At the DFT (PBEsol) level, tetragonal Li₂ScGaSe₄ in I4̄ shows a low-frequency dielectric constant of 9.

At the DFT (PBEsol) level, orthorhombic ordered Mg₀.₂₅Zn₀.₇₅Se₀.₇₅Te₀.₂₅ in Amm2 (-3% isotropic strain within the (001) plane) (remark: doubtful) shows a direction-averaged optical dielectric constant of 7.119 and a zero-frequency electronic refractive index (directional average) of 2.668.

At the r2SCAN meta-GGA level, tetragonal Mn₅Al in P4/mmm (remark: doubtful) shows a cell volume per atom of 13 Å³ per atom.

According to LAK, B1 scandium monosulphide (-2.25% axial strain in the [001] direction) has an electronic density of states near the Fermi level (within about 0.2 eV) of 0.519 states/eV per atom, a mean Fermi velocity ⟨vF⟩ of 7.405 10⁵ m/s, an energy relative to the unstrained structure of 8.642 meV atom⁻¹ and an axial stress under uniaxial loading (tensile positive) of -6.196 GPa.